| Crystal | Space group | System | Method | Remark | Result |
|---|---|---|---|---|---|
| Hf2Zr3N5 | C2/m, monoclinic | neutral vacant N site (site 3 of 3), 30-atom simulation cell | LDA | - | density of states within about 0.4 eV of the Fermi level 0.337 states/eV per atom |
| SrZnOS | Cmcm, orthorhombic | - | PBEsol | - | lattice constant a 3.793 Å; lattice constant b 12.35 Å; lattice constant c 5.848 Å; density 4.875 g/cm³; mean distance to the nearest neighbour 2.224 Å; mean distance from Sr to its 4 nearest neighbours 2.705 Å |
| Mo4S5Se3 | P3m1, trigonal | Bi-on-S substitution (site 5 of 5), sublattice concentration 1/15 | r2SCAN+rVV10 | doubtful: it includes the strain energy of another functional's geometry | substitution energy 2.6 eV |
| RuTi | Pm-3m, cubic | (110) facet, 12.8-Å-thick slab | r2SCAN | doubtful: it includes the strain energy of another functional's geometry | surface energy 2.8 J/m2 |
| NbSiC2 | P6_3mc, hexagonal | neutral vacant Si site, 32-site supercell, all Δμ = 0 relative to the elemental phases | PBE | - | defect formation energy 4.0 eV |
| A15 Mo3Al | Pm-3n | - | WC | - | density of states within about 0.4 eV of the Fermi level 0.451 states/eV per atom |
| Mg2InGa3O8 | R-3m | - | PBE | - | energy of formation -2.0 eV/atom |
| PdSeS | P2_1/c, monoclinic | neutral H interstitial, 24-atom simulation cell | LDA | - | theoretical gap between filled and empty levels 0.000 eV |